When hafnium on the indium site near the interface of a-HfO2 on a-In3GaZn2O8 (interface 1, depth 6.6 Å into a-In3GaZn2O8, 6 oxygen neighbors) is calculated with TASK (remark: one site in one model; shallow levels aren't counted), the only stable charge state within the gap of amorphous In3GaZn2O8 is 1 e.